Simulation summary

| Crystal | Case | Theory | Remark | Result |
|---|---|---|---|---|
| amorphous silicon nitride with excess silicon and 13 at.% incorporated H (SiN:H, simulated as Si$_{52}$N$_{56}$H$_{16}$) | reaction Si-Si + NH3 → Si-NH2 + H-Si of one molecule with one Si-Si bond, at one 2.34 Å bond picked as typical, with the attacked Si bonded to 3 N and 1 Si, and the leaving Si to 2 N and 2 Si at angles of 98°, 118° and 121° to the bond | rev-vdW-DF2 on r²SCAN+rVV10 geometries | barely checked against measurements; the glass is a bond-switching model; other bonds change too; probably about 0.2 eV too low, to judge by coupled cluster on molecules; leaves out any barrier to the bond's final parting | reaction barrier measured from the free molecule and the empty glass 2.38 eV |
| elementary step HCOOH* + I* ⟶ HCOO* + HI* on I-precovered Mo(110) at 5.3 I per nm² | 1.12 nm² cell | rev-vdW-DF2 | the layer rearranges into a higher form than its reference, and a lower one may exist | transition-state O–H bond length for the bond being broken 2.13 Å; hydrogen-iodine distance in the activated complex (bond being formed) 1.68 Å; imaginary frequency of the transition state (magnitude, rigid slab) 66 1/cm; net adsorbate charge at the transition state from Bader analysis -0.73 e; zero-point vibrational energy correction to the forward reaction barrier -0.14 eV |
| polar orthorhombic (Pca21) Hf0.5Zr0.5O2 | clamped to the polar phase's (101) plane at -3% biaxial strain, in its own lowest orientation, one quasi-random Hf16Zr16O64 cell | HSE06 on r²SCAN+rVV10 geometries | not checked against measurements | film energy relative to the polar orthorhombic phase (Pca2_1) film 0.0 meV per formula unit |
| cyclo[CCH(O)CH$_2$CH$_2$CHCHCH$_2$CH$_2$]* → cyclo[CCH(O)CH$_2$CH$_2$CCHCH$_2$CH$_2$]* + H* on Rh(100) | - | rev-vdW-DF2 | not checked against measurements | ΔE$_{rxn}$ (species adsorbed separately) -0.31 eV |